Formula	Symmetry	Theory	Remark	Mixing energy relative to SnSi4C and SnSi4Ge in the P3m1 structure [meV per atom]
C1 Ge1 Si8 Sn2	Cm	SCAN	doubtful: it includes the strain energy of another functional's geometry	17.04